We ran DFT-HSE06 on Ga$_4$SnSb$_2$Te in Fmm2 (Fmm2-ordered) (remark: doubtful: it includes the strain energy of another functional's geometry) and found that its ΔH$_f$ is -0.2 eV atom⁻¹. When SrGeCl$_6$ in Fm-3m is calculated with SevenNet-0 (machine-learned potential), the B$_0$ is 20 GPa. We ran MACE-MPA-0+D3(BJ) (machine-learned potential) on carbon dioxide-III and found that its lowest zone-center optical phonon frequency (negative if imaginary) is 40.07 cm^-1. We ran DFT-r2SCAN on lithium iridium sulfide (LiIrS$_2$) in P-3m1 and found that its elastic modulus C$_{13}$ is 39.35 GPa, its elastic modulus C$_{33}$ is 91.50 GPa, its elastic modulus C$_{44}$ is 31.57 GPa, its ν$_{VRH}$ is 0.260, its longitudinal sound velocity v$_l$ (polycrystalline) is 4.564 km/s and its transverse acoustic velocity v$_T$ in polycrystalline form is 2.598 km/s. When Sr2RhCoSi2 in P-4m2 (+1.2% biaxial strain in the (001) plane) is calculated with PET-OMat-S (machine-learned potential), the volume per atom is 24 Å^3/atom. When the Nb-Ir-Pt compound Nb$_4$Ir$_3$Pt in P2/m is calculated with DFT-r2SCAN, the density of states N(E) averaged over approximately E$_F$ ± 0.2 eV is 0.761 states/eV per atom. When the Au-Al compound Au$_5$Al$_3$ in Cmmm is calculated with r2SCAN+SOC, the volume per atom is 16 Å^3/atom. When the Cd-Cu compound Cd$_5$Cu in P4/mmm is calculated with AM05, the density of states N(E) averaged over approximately E$_F$ ± 0.2 eV is 0.344 states/eV per atom. We ran DFT (LDA) on the Cd-Y-Cu compound CdYCu$_4$ in F-43m and found that its volume per atom is 14 Å^3/atom. We ran DFT (LDA) on Ga6P2AsSb3 in P3m1 and found that its volume per atom is 24 Å^3/atom. We ran HSEsol+SOC on CaCu4In2Sn in R-3m and found that its volume per atom is 19 Å^3/atom. When the Sr-Mg-Pb compound Sr$_2$MgPb$_3$ in Cm is calculated with MACE-MPA-0 (machine-learned potential), the ΔH$_f$ is -0.4 eV atom⁻¹.